* 6-atom tantalum nucleus on the clean TaC(100) surface, lowest form found, unreacted with the surface: r2SCAN+rVV10 (remark: this method missed its lab check; a larger cell may hold a lower, longer shape; rests on an intact structure that is metastable against reacting with the surface; the program warned about an electronic state) energy to split into adsorbed clusters of 3 and 3 atoms 4.08 eV
* dissociative electron capture by gaseous SiCl3(NiPr2) to give SiCl2(NiPr2) + Cl⁻: r2SCAN-D4//ωB97X-D3(BJ) (remark: not checked against measurements) thermochemical threshold energy at 0 K 1.04 eV
* β-phase Si3N4(0001) covered by 6.0 OH and 6.0 NH per nm², reaction N-H* + Hf(NMe2)4 → N-Hf(NMe2)3* + HNMe2 (Hf(NMe2)4 = tetrakis(dimethylamido)hafnium) at a full inhibitor layer of (dimethylamino)trimethylsilane (bound by SiMe3(NMe2) + H* → SiC3H9* + C2H7N; 2.0 per nm²), less one molecule per cell,, 1.50 nm² cell, gas at 10 Pa: transition-state theory on r2SCAN+rVV10 (remark: not checked against measurements; an unconfirmed saddle; other bonds change too; the slab has a lower form; with estimated vibrations) log10 of the prefactor of the reaction from the adsorbed state in s⁻¹ (250 °C) 13.1, log10 of the rate constant of the reaction from the adsorbed state in s⁻¹ (250 °C) -0.2
* FeSi-type RuSi [P213], interstitial F: DFT-r2SCAN (remark: the spin is unsure; a lower state may be missing) unpaired electrons (charge +1) 0.0, unpaired electrons (charge 0) 1, local moment on the F atom (charge 0, in its PAW sphere) 0.00 μB
* elemental silicon, Sc_i defect, net spin 2 μB at charge +1 and 3 μB at charge 0: DD-r2SCAN (remark: the spin is unsure) mass-weighted displacement ΔQ between the charge states (+1/0) 0.78 amu^½ Å, largest displacement of an atom between the charge states (+1/0) 0.05 Å
* Al_In with added H near the a-HfO2/a-In3GaZn2O8 interface, 1.5 Å into the amorphous In3GaZn2O8 from interface 1: HISS (remark: one site in one model; the glass itself may hold the carrier; the passivant doesn't stay bonded at the defect; includes a wider rearrangement of the stack; its depth differs with its charge; the same calculation in HSE06 missed its lab check) transition level above valence band of amorphous In3GaZn2O8 (+3/+1) 0.69 eV
* hydroxylated hexagonal La2O3(0001) at a coverage of 10.0 OH per nm², reaction OH* + MeSO3H → O3SMe* + H2O (surface group's replacement), 1.20 nm² cell: ωB97M-V//r2SCAN+rVV10 (remark: not checked against measurements; the product isn't quite the equation's) reaction energy (from the separated reactants to the separated products) -1.77 eV, reaction energy (from the separated reactants to the adsorbed products, before desorption) -1.83 eV, desorption energy of the gaseous product 0.06 eV
* a regular O atom near the interface of amorphous Al2O3 on amorphous InGa3Zn2O8, 1.2 Å into the amorphous Al2O3 from interface 2, total charge +1, reaction: O-H → H on another O, sought towards the channel's middle: HSE06 + transition-state theory with a kT/h prefactor (remark: one path at one site in one model; not checked against measurements) log10 of the zero-point-corrected forward rate per second (at 125 °C) 3.2, log10 of the zero-point-corrected forward rate per second (at 400 °C) 7.4
* (Mg, Ti)-codoped w-GaN with Mg on 12.5% and Ti on 12.5% of cation sites, stress-free, one quasi-random Ga36Mg6Ti6N48 cell, single domain: DFT (LDA) (remark: the same calculation in r2SCAN+rVV10 missed its lab check) piezoelectric constant d33 5.6 pm/V, piezoelectric constant d31 -2.5 pm/V, piezoelectric constant d15 -3.2 pm/V, piezoelectric constant d33,f of a clamped film (along c) 3.81 pm/V
* initially unpassivated copper (100) surface with bromine adsorbed to an areal density of 11.8 atoms/nm², reaction 1/2 Br2(g) → Br(surface), 1.01 nm² cell: r2SCAN+rVV10 (remark: this method missed its lab check; a rebuilt layer, which a real surface needn't reach) mean reaction energy (from zero up to this coverage) -1.61 eV, mean reaction energy (from 7.9 per nm² up to this coverage) -0.43 eV
* system of two uncharged H atoms in free space, lowest electronic state found, classical scattering by the repulsive part of the potential, by centre-of-mass energy: scalar-relativistic MP2 (remark: not checked against measurements) momentum-transfer cross section (at 100 eV) 0.0538 Å²
* amorphous mixed oxide of indium, gallium and zinc in the atomic proportions 1:3:2, O atom (neighbours Ga at 1.85 Å (which has 4 O), Ga at 1.86 Å (4 O), In at 2.30 Å (6 O); 2.38 Å from the defect) at an O vacancy (charge 0; the missing O was bonded to 1 In and 3 Ga; nearest metals Ga at 1.4 Å, Ga at 1.5 Å, Ga at 2.4 Å, In at 2.4 Å and Ga at 3.2 Å), 1 eV broadening, energy scale calibrated to ZnO's measured peak: r2SCAN with half a core hole (remark: not checked against measurements; a learned potential made the glass) peak cross-section of the O K-edge absorption (1st of 3 peaks) 1.26 Mb, peak cross-section of the O K-edge absorption (2nd of 3 peaks) 0.96 Mb, peak cross-section of the O K-edge absorption (3rd of 3 peaks) 0.42 Mb
* gaseous Ga(OSiH3), name: (siloxo)gallium: binary-encounter-Bethe (BEB) theory on Hartree-Fock orbitals with an ωB97M-V threshold (remark: not checked against measurements) electron-impact ionization rate coefficient (Maxwellian electrons, kT = 2 eV) 2e-16 m³/s, electron-impact ionization rate coefficient (Maxwellian electrons, kT = 3 eV) 1.7e-15 m³/s, electron-impact ionization rate coefficient (Maxwellian electrons, kT = 5 eV) 1.1e-14 m³/s, electron-impact ionization rate coefficient (Maxwellian electrons, kT = 10 eV) 5.9e-14 m³/s
* gas-phase dissociative ionization e⁻ + SiMe2(SiH3) → SiMe2⁺ + SiH3 + 2 e⁻: CCSD(T)//ωB97X-D3(BJ) (remark: not checked against measurements) thermochemical threshold energy at 0 K 10.08 eV
* carborundum [F-43m, No. 216], (111) coherent twin boundary, a rotation twin, under 2% tensile biaxial strain in the plane: LDA on r2SCAN geometries step in an electron's potential energy across the fault (going towards the cation face) 0.140 eV
* Al in place of Hf at the 180° domain wall on (110) in polar orthorhombic (Pca21) Hf0.5Zr0.5O2, with the tetragonal pattern reversed and the polar layers in register, cations ordered in planes that alternate along c, charge -1, defect at (0.5, 0.5, 0) of the non-polar parent's cell, one defect per 74 Å² of wall, wall moving with oxygen crossing the cation plane: r2SCAN+rVV10 (remark: not checked against measurements; depends on the cell's width; uncorrected for its images' field, which can attract the wall) barrier for the wall to step through the defect (easier direction) 0.271 eV, barrier for the wall to step through the defect (harder direction) 0.507 eV, highest overall climb for the wall to pass the defect (easier direction) 0.457 eV, highest overall climb for the wall to pass the defect (harder direction) 0.613 eV
* dissociative electron ionisation of isolated Ir(OH)3 (products: Ir(OH)2, OH⁺, 2 e⁻): r2SCAN-D4//ωB97X-D3(BJ) (remark: not checked against measurements; a ground state's spin is unsure) thermochemical threshold energy at 0 K 16.32 eV
* h-BN-like AlN with 6.25% Zr and 2.08% compensating vacancies on the cation sublattice, constrained to be planar, stress-free, one quasi-random Al44Zr3N48 cell: HSE06 on r2SCAN+rVV10 geometries (remark: not checked against measurements) highest filled level relative to the wurtzite phase's (aligned at the anions) -0.11 eV, lowest empty level relative to the wurtzite phase's (aligned at the anions) 0.21 eV
* first transition state in the aqueous cleavage of the Si-O bond of SiF2-O in the ring SiF2O(SiH2O)3 (a cluster model of SiO2) by OH⁻, 3 further explicit waters, etchant at 1 mol/L, associative path; at this point: Si-O forms and H transfer: ωB97M-V/SMD//B3LYP-D4 Si-O Wiberg bond order (bond to the leaving group) 0.73, intrinsic atomic orbital charge on the central Si 2.02 e, intrinsic atomic orbital charge on the leaving O -1.01 e, Si-O Wiberg bond order (forming bond) 0.18
* native oxide of tungsten, modeled as amorphous WO3 with 4.1 OH per nm², MoO2Cl2 adsorbed on a full inhibitor layer of bis(dimethylamino)dimethylsilane (bound by SiMe2(NMe2)2 + 2 H* → SiC4H13N* + C2H7N; 2.0 per nm²), less one molecule per cell,, 1.46 nm² cell: optB88-vdW//r2SCAN+rVV10 (remark: not checked against measurements; one patch of a glass that a learned potential made) molecular adsorption energy (negative if bound) -1.36 eV
* V_O–N complex near the a-Al2O3/a-InGaZnO4 interface, 2.4 Å into the amorphous InGaZnO4 from interface 1: HISS (remark: one site in one model; a nearby site is lower; a lower state of another sort isn't counted; includes a wider rearrangement of the stack; the same calculation in HSE06 missed its lab check) transition level above valence band of amorphous InGaZnO4 (+2/+1) 2.55 eV
* dehydrated surface of amorphous SiO2 bearing strained, exposed Si centers and 1.4 free OH groups per square nanometer, inhibitor layer of (dimethylamino)trimethylsilane (bound by SiMe3(NMe2) → SiC3H9* + C2H6N*, opening a bond of the surface), 1.45 nm² cell: rev-vdW-DF2//r2SCAN+rVV10 (remark: r2SCAN+rVV10 missed its lab check on layers' densities and losses; one more molecule would fit; one patch of a glass that a learned potential made; the slab has a lower form) reaction energy per added molecule (from 0 to 0.7 per nm²) -3.23 eV, reaction energy per added molecule (from 0.7 to 1.4 per nm²) -1.40 eV
* gaseous RhMe(CO)2, name: dicarbonyl(methyl)rhodium: CCSD(T)//ωB97X-D3(BJ) (remark: not checked against measurements) vertical ionization energy 8.51 eV, adiabatic ionization energy 7.87 eV, vertical electron affinity 1.00 eV, adiabatic electron affinity 1.43 eV, anion vertical detachment energy 1.84 eV
* amorphous In-Ga-Zn oxide (In:Ga:Zn = 2:2:1), O atom (bonded to 3 In and 1 Zn; 2.42 Å from the defect) at interstitial H (charge +1; as a hydroxyl; nearest metals Zn at 2.4 Å, Zn at 2.6 Å, In at 2.7 Å, In at 2.7 Å and In at 2.8 Å): LAK on r2SCAN geometries (remark: such values missed their lab check; a learned potential made the glass) quadrupole coupling C_Q of ¹⁷O 2.40 MHz
* CH3C(CH2)CH2* + O* → CH3C(CH)CH2* + OH* step on the (321) surface of Mo: optB88-vdW//rev-vdW-DF2 (remark: the same calculation in rev-vdW-DF2 missed its lab check) activation barrier from the separately adsorbed reactants 1.46 eV
* SiF4 adsorbate on a hydroxylated α-Al2O3(0001) surface with a bridging OH coverage of 15.3 per nm², coverage 0.73 per nm², intact: HSE06-D3//r2SCAN+rVV10 (remark: not checked against measurements; a bond of the surface opens) adsorption energy (negative if bound) -0.77 eV
* ScPtIn [P-62m, No. 189], r2SCAN structure: DFT-HSE06 mean Fermi velocity 5.37 ×10⁵ m/s
* zirconium(IV) oxide [P4_2/nmc, No. 137], tetragonal structure, in shear on (010) along [001], other stresses relaxed: DFT-r2SCAN strain normal to the plane (at 1.4% shear strain) 0.0 %, strain normal to the plane (at 2.4% shear strain) 0.1 %, strain normal to the plane (at 3% shear strain) 0.2 %, strain normal to the plane (at 3.5% shear strain) 0.2 %, strain normal to the plane (at 4.4% shear strain) 0.4 %, strain normal to the plane (at 5.2% shear strain) 0.5 %
* substitutional Cl at the O site in a-InGaZnO with In:Ga:Zn = 4:2:3, charge +1, as a chloride ion, with Cl bonded to Ga at 2.40 Å, Ga at 2.58 Å, In at 2.65 Å, In at 2.95 Å: DFT-r2SCAN (remark: a learned potential made the glass) highest harmonic wavenumber of the defect's atoms, with the host held 295 cm-1, Bader charge of that Cl -0.67 e
* cubic diamond (carbon), Co_i defect, charge -1, no free-carrier scattering, 1e20 defects/cm³: r2SCAN + T-matrix and Boltzmann transport (remark: this method missed its lab check on dopants that give free carriers) mean phonon-defect scattering rate (4 THz) 8.6 ns⁻¹, mean phonon-defect scattering rate (6 THz) 800 ns⁻¹, mean phonon-defect scattering rate (8 THz) 180 ns⁻¹, mean phonon-defect scattering rate (12 THz) 120 ns⁻¹, mean phonon-defect scattering rate (16 THz) 210 ns⁻¹, mean phonon-defect scattering rate (24 THz) 190 ns⁻¹
* bare (100) face of TiN vs. amorphous SiO2 with 4.1 OH per nm², initial uptake of tricarbonyl(trimethylenemethane)ruthenium after the inhibitor butanethiol (100 Pa; a layer with a one-molecule gap in each cell wherever it stays), precursor at 10 Pa: transition-state theory on optB88-vdW//r2SCAN+rVV10 (no better than guessing on published processes) (remark: r2SCAN+rVV10 missed its lab check on sticking probabilities; first steps on ideal surfaces, not a film's selectivity; one patch of a glass that a learned potential made; the reference surface relaxed to a lower form; the slab has a lower form; this approach missed its lab check on selectivity; uptake on TiN(100) is rough) log10 of the uptake rate on TiN(100) over that on SiO2 (150 °C) -27.5
* the gas-phase dissociation SiMe3Br⁻ (in loosely held pieces) → SiMe2Br + CH3⁻: ωB97M-V//ωB97X-D3(BJ) (remark: not checked against measurements; the ion is at best metastable) dissociation energy at 0 K 3.27 eV